{"formula": "reaction HCOOH* → HCO* + OH* on Ir(211) precovered with 1.6 hfac per nm²", "case": "1.82 nm² cell, hfac: hexafluoroacetylacetonate", "xc": "RPBE//rev-vdW-DF2", "remark": "the barrier may be too high, as the path starts above the reactants' lowest state; the clean surface's cell may differ in width", "transition-state energy relative to that on the clean surface, both referenced to the gas phase [eV]": 0.36}
{"formula": "H transfer from adsorbed CH3CHCHC to the Si/Ti-terminated C54-TiSi2(131) surface (unit cell with a < b < c) to give CH2CHCHC* and H*", "xc": "rev-vdW-DF2", "remark": "this method missed its lab check", "activation energy (E_a) relative to the adsorbed reactant state [eV]": 0.60}
{"formula": "EtSH adsorbed on hydroxylated α-Al2O3(1-102), with 4.1 terminal OH and 4.1 bridging OH per nm²", "case": "0.82 intact molecules per nm²", "xc": "r2SCAN+rVV10", "remark": "at best metastable, as a reacted form is lower in r2SCAN+rVV10", "net QTAIM charge of the adsorbate [e]": -0.06, "vacuum level shift ΔE_vac due to adsorption [eV]": -0.28}
{"formula": "Ge(110):H (1 H per top Ge)", "case": "etch step (*Ge)(*GeH)2Ge• + CF4(g) → (*Ge)(*GeH)2GeF + CF3(g) (the dangling bond taking F from CF4), 1.36 nm² slab model", "xc": "r2SCAN+rVV10", "remark": "its k-points omit Γ, so the gap may be too wide", "highest occupied orbital energy of the initial slab on the absolute vacuum scale [eV]": -4.88, "energy of the lowest unoccupied state of the initial slab, referenced to vacuum [eV]": -4.07, "vacuum-aligned highest occupied level of the product slab, free of gaseous products [eV]": -5.18}
{"formula": "amorphous indium gallium zinc oxide with an atomic ratio of In:Ga:Zn = 2:3:1", "case": "O atom (bonded to 2 In, 1 Ga and 1 Zn at 2.01 to 2.19 Å), pristine, quenched model 6", "xc": "HSE06 on r2SCAN geometries", "remark": "such values missed their lab check; a learned potential made the glass; the sign means little, as η is near 1", "oxygen-17 quadrupolar coupling C_Q [MHz]": 3.03}
{"formula": "SiH3CH3 adsorbed on Ni/Si-terminated NiSi(111) precovered with 1.9 (EtCp) per nm²", "case": "1.54 nm² cell", "xc": "rev-vdW-DF2", "net atoms-in-molecules (AIM) charge of the adsorbate [e]": -0.04, "work function change upon adsorption, ΔΦ [eV]": 0.00, "highest harmonic vibrational frequency of the adsorbate [1/cm]": 3012}
{"formula": "reaction of adsorbed H2 with adsorbed Br to give adsorbed HBr and adsorbed H on Mo(321) pre-covered with 7.2 Br atoms per nm²", "case": "lateral cell area: 1.11 nm²", "xc": "harmonic transition-state theory on optB88-vdW//rev-vdW-DF2", "remark": "the same calculation in rev-vdW-DF2 missed its lab check on clean surfaces' barriers; the barrier may be too high, as the path starts above the reactants' lowest state; the layer rearranges into a higher form than its reference, and a lower one may exist; only an estimate, as no saddle converged", "common logarithm of the rate constant of the forward reaction in s⁻¹ per site, at 200 °C and unit coverages": -14.3, "common logarithm of the rate constant of the forward reaction in s⁻¹ per site, at 300 °C and unit coverages": -9.5, "common logarithm of the rate constant of the forward reaction in s⁻¹ per site, at 400 °C and unit coverages": -6.1, "log10 of the site-normalized backward rate constant in s⁻¹ at unit coverages, 300 °C": -2.6}
{"formula": "2H-WSe2", "sg": "P63/mmc", "case": "vacancy of W, net spin 3 μB at charge -1 and 2 μB at charge -2", "xc": "DD-r2SCAN", "remark": "the spin is unsure; a lower electronic state was found; an unsure charge correction; such values missed their lab check", "E(q = -1, R_eq of q = -2) − E(q = -1, R_eq of q = -1) [eV]": 0.12, "Huang–Rhys factor on the q = -1 potential energy surface, starting from the q = -2 structure": 12, "energy of the effective phonon mode at charge -1, 1D configuration coordinate for the -1/-2 transition [meV]": 10, "E(q = -2, R_eq of q = -1) − E(q = -2, R_eq of q = -2) [eV]": 0.14, "Huang–Rhys factor on the q = -2 potential energy surface, starting from the q = -1 structure": 13, "energy of the effective phonon mode at charge -2, 1D configuration coordinate for the -1/-2 transition [meV]": 10}
{"formula": "monoclinic hafnium(IV) oxide", "sg": "P21/c, No. 14", "case": "Sn-for-Hf substitution neighboring a Cu interstitial, charge +2, spin 1/2, about C1 symmetry, nucleus: Cu with 4 O at 1.90 to 1.93 Å, 1 Sn at 2.53 Å and 1 Hf at 2.56 Å, part of the defect and with the most spin", "xc": "DD-PBE0 on HSE06 geometries", "remark": "not checked against measurements", "⁶³Cu quadrupole coupling constant C_Q [MHz]": 20.6}
{"formula": "W", "sg": "Im-3m", "case": "Cd migration by the vacancy mechanism, on W's site, paired with a vacancy of W", "xc": "RPBE on r2SCAN geometries", "remark": "the same calculation in r2SCAN missed its lab check on differences between solutes", "activation energy of diffusion with equilibrium vacancies [eV]": 4.45, "Q at fixed vacancy concentration [eV]": 1.21}
{"formula": "amorphous indium gallium zinc oxide with an atomic ratio of In:Ga:Zn = 2:1:3", "case": "O atom (bonded to 2 In and 1 Zn at 1.96 to 2.14 Å), pristine, quenched model 3", "xc": "DFT-r2SCAN", "remark": "such values missed their lab check; a learned potential made the glass", "oxygen-17 quadrupolar coupling C_Q [MHz]": -3.61, "η_Q": 0.72}
{"formula": "amorphous HfO2 film on amorphous SiO2", "case": "Si atom (bonded to 4 O at 1.58 to 1.72 Å; 4.2 Å from the defect's centre; 0.9 Å into the amorphous SiO2 from the interface) at interstitial H (charge +1; 0.9 Å into the amorphous SiO2 from the interface) in a stack", "xc": "r2SCAN ΔSCF on HSE06 geometries", "remark": "atoms' shifts narrowly missed their lab check; one small model of the interface; the frozen core made Si's shifts 12% too large in test molecules", "Si 2p CLS vs. the same atom with the defect absent [eV]": 0.31}
{"formula": "gaseous Y(OH)(OiPr)2⁻", "case": "doublet, anion of: hydroxodiisopropoxoyttrium", "xc": "ωB97X-D3(BJ)", "zero-point energy correction [eV]": 5.611}
{"formula": "β-Si3N4(10-10) with 4.5 NH2 and 4.5 NH per nm²", "case": "band of the N-H stretch of weakly hydrogen-bonded NH bonded to two Si (3 modes per cell) at the reacting site after the step N-H* + HfCl4 → N-HfCl3* + HCl, 1.3 nm² cell", "xc": "rev-vdW-DF2", "remark": "not checked against measurements; the product may have lower forms", "out-of-plane IR intensity per cell [km/mol]": 130}
{"formula": "α-cristobalite SiO2(101) with 4.9 single silanols per nm²", "case": "Ga atom (in C2H6Ga; bonded to H and C, and to 2 O of the surface) of the adsorbed product of the step O-GaEt2* → O-GaHEt* + CH2=CH2 (earlier: GaEt3 binds at O-H and loses Et as C2H6), coverage 0.61 per nm²", "xc": "PBEsol ΔSCF on r2SCAN+rVV10 geometries", "remark": "its lab check passed, but had no case like this; its calibration, in a metal, may not carry over; the product may have lower forms", "Ga 2p3/2 binding energy (referenced to the vacuum level of the adsorbate-free surface, calibrated to one measured line) [eV]": 1123.07}
{"formula": "the reaction HCOOH* → CHOH* + O* on Rh(111) precovered with 3.0 PF3 per nm²", "case": "1.01 nm² cell", "xc": "harmonic transition-state theory on r2SCAN+rVV10//rev-vdW-DF2", "remark": "the same calculation in rev-vdW-DF2 missed its lab check on clean surfaces' barriers; the barrier may be too high, as the path starts above the reactants' lowest state; the slab's lower magnetic state isn't used", "200 °C forward rate constant, log10(k/s⁻¹)": 1.3, "300 °C forward rate constant, log10(k/s⁻¹)": 3.2, "400 °C forward rate constant, log10(k/s⁻¹)": 4.5}
{"formula": "the aqueous cleavage of the Ge-Ge bond of GeH(GeH3)(OH)-GeH3 (a cluster model of germanium) by OH⁻ with N(CH3)4⁺", "case": "3 further explicit waters, etchant at 1 mol/L, its parts already together, associative path", "xc": "ωB97M-V/SMD//B3LYP-D4", "remark": "this method missed its lab check", "electronic energy of the pre-reaction complex with respect to the separated reactants [kJ/mol]": -58.0, "electronic energy of the first saddle point (Ge–O bond making with H transfer) relative to the separated-reactant asymptote [kJ/mol]": -23.2, "electronic energy of formation of the first intermediate (adduct) from the isolated reactants [kJ/mol]": -43.2, "ΔE_elec of INT2 (bond broken, new group on the center) vs. separated reactants [kJ/mol]": -20.2, "TS3 electronic energy (H transfer, vs. free reactants) [kJ/mol]": 22.5, "ΔE_elec of the product complex vs. separated reactants [kJ/mol]": -45.1}
{"formula": "titanium(III) nitride (TiN)", "sg": "Fm-3m, No. 225", "case": "periodically ordered alloy containing 1 P_N per 8 N lattice sites, neutral Ti8N7P cell of symmetry Fm-3m", "xc": "DFT-r2SCAN", "remark": "good to about 1 Å³", "solute-induced change in volume ΔV per atom of phosphorus, referenced to the pure matrix [Å³]": 12.1}
{"formula": "non-crystalline Ga-Zn oxide of metal composition Ga:Zn = 1:1", "case": "Zn atom (bonded to 4 O at 1.88 to 2.07 Å), pristine, quenched model 7", "xc": "DFT-r2SCAN", "remark": "such values missed their lab check; a learned potential made the glass; the sign means little, as η is near 1", "C_Q(⁶⁷Zn) [MHz]": 27.8, "η_Q": 0.95}
{"formula": "pristine (110) facet of GaP", "case": "reaction As(CH3)3(g) → As(CH3)2* + CH3* (dissociative adsorption; As(CH3)2 goes to the P atom and CH3 to the Ga atom) at two bonded surface atoms (bare Ga and bare P), lateral cell size 1.25 nm²", "xc": "r2SCAN+rVV10", "remark": "its k-points omit Γ, so the gap may be too wide", "computed energy gap of the unreacted thin slab including surface states [eV]": 1.87, "computed transition-state bandgap of the thin slab with surface states included [eV]": 0.93, "computed E_gap (thin slab, incl. surface states, products adsorbed) [eV]": 1.88}
{"formula": "freestanding (101)-oriented tetragonal HfO2 (P42/nmc) thin film with a thickness of 6 cation layers", "case": "indexed on a 3.6 × 3.6 × 5.2 Å cell, with 2 H2O taken up on each face, doped with 2 La for Hf and 1 O vacancy per 45 Å² cell, dopants in the second cation layer at the face with the lower vacuum level before doping", "xc": "LDA on r2SCAN+rVV10 geometries", "remark": "not checked against measurements; sensitive to the arrangement of H", "doping-induced change in the vacuum-level step (face with the higher undoped vacuum level minus face with the lower) [eV]": 0.20}
{"formula": "RuF2 on the Al/Ru-terminated (110) surface of RuAl", "xc": "r2SCAN+rVV10//rev-vdW-DF2", "remark": "the same calculation in rev-vdW-DF2 missed its lab check; the slab's lower magnetic state isn't used", "energy of formation from Ru(s), HF(g) and H2(g) [eV]": -0.47}
{"formula": "single Pt atom adsorbed on Ni(100)", "xc": "RPBE", "remark": "the same calculation in r2SCAN+rVV10 missed its lab check on metal adatoms", "adatom adsorption energy E_ads (gas-phase atom as zero, negative if bound) [eV]": -4.711}
{"formula": "non-crystalline In-Ga oxide of metal composition In:Ga = 1:2", "case": "O atom (bonded to 1 In and 2 Ga; 2.49 Å from the defect) at interstitial H (charge -1; as a hydroxyl; nearest metals Ga at 2.5 Å, Ga at 2.6 Å, In at 2.7 Å, In at 3.2 Å and Ga at 3.2 Å)", "xc": "HSE06 on r2SCAN geometries", "remark": "such values missed their lab check; a learned potential made the glass; metals trap two of the electrons, and in HSE06 such forms are almost never as stable as charge +1", "oxygen-17 quadrupolar coupling C_Q [MHz]": 5.29}